Simulation summary

| Formula | Space group | Method | CIE L* | CIE a* | CIELAB b* | C*ab |
|---|---|---|---|---|---|---|
| Pt4InB | No. 15 | r2SCAN | 77 | 2 | 6 | 7 |